First-principles data

Crystal; Symmetry; Functional; Resistivity times mean free path along worst axis [×10⁻¹⁶ Ω m²]
SrRh2As2 (strontium rhodium arsenide); P21/c, monoclinic; r2SCAN; 63.7
Ni-Ru-Ga-Al compound NiRuGaAl; Pmmm, orthorhombic; r2SCAN; 17.7